Calculated properties

Ca3MoO5 (Cmcm)
functional: r2SCAN+U
K0: 118 GPa

Ir5Mn3Nb (R3)
functional: DFT-r2SCAN
K0: 231 GPa

AgNaSe (P4/nmm)
functional: DFT-r2SCAN
K0: 40 GPa

H3Pd4 (Pm-3m)
functional: DFT (LDA)
K0: 218 GPa

Fe4O12SrV2 (R-3)
functional: r2SCAN+U
K0: 135 GPa

AuF3MnSr2Te2 (R-3m)
functional: r2SCAN+rVV10
K0: 44 GPa

C2Mo2Ta (R-3m)
functional: DFT-r2SCAN
K0: 300 GPa

Mg4Si2O7(OH)2·H2O (Cm)
functional: r2SCAN+rVV10
K0: 73 GPa